Calculated properties

hafnium zirconium niobium oxide (Hf2ZrNbO8) (#38), (010)-plane biaxial strain: +1% by GGA-PBE (remark: doubtful: the average over energy may be far from the value at the Fermi level itself, and can even change the other way) => density of states N(E) averaged over approximately EF ± 0.4 eV 0.303 states/eV per atom
Tl6Sb5Bi (#115), -3% uniaxial deformation along [100] by r²SCAN => density of states N(E) averaged over approximately EF ± 0.4 eV 0.155 states/eV per atom, E_strained − E_unstrained 4.239 meV/atom, uniaxial stress (tension positive) -1.139 GPa
zirconium titanium nitride (Zr2TiN3) (#12) by r2SCAN+rVV10 => density of states N(E) averaged over approximately EF ± 0.4 eV 0.337 states/eV per atom
chromium palladium cobalt oxide (CrPd3Co2O6) (#12) by GGA-PBEsol => density of states N(E) averaged over approximately EF ± 0.4 eV 0.373 states/eV per atom, spin polarization around the Fermi energy 17.51 %, maximum atom-resolved spin moment 2.160 μ_B
NbReS2Te2 (#31), (001)-plane biaxial strain: +2.4%, cell clamped out of plane by r2SCAN+D3(BJ) => density of states N(E) averaged over approximately EF ± 0.4 eV 0.378 states/eV per atom, E_strained − E_unstrained 15.37 meV/atom, average in-plane stress (tensile positive) 4.360 GPa
Ga3Al3N4P2 (#8) by rev-vdW-DF2 (remark: doubtful) => density of states N(E) averaged over approximately EF ± 0.4 eV 0.033 states/eV per atom
Sn3Si3C4Ge2 (P3m1), -1% uniaxial strain along [1-100] by rev-vdW-DF2 => density of states N(E) averaged over approximately EF ± 0.4 eV 0.151 states/eV per atom, E_strained − E_unstrained 0.688 meV/atom, uniaxial stress (tension positive) -1.444 GPa
MgNi4S6 (R-3), -1% uniaxial strain along [0001] by r²SCAN => density of states N(E) averaged over approximately EF ± 0.4 eV 0.578 states/eV per atom, E_strained − E_unstrained 0.655 meV/atom, uniaxial stress (tension positive) -1.296 GPa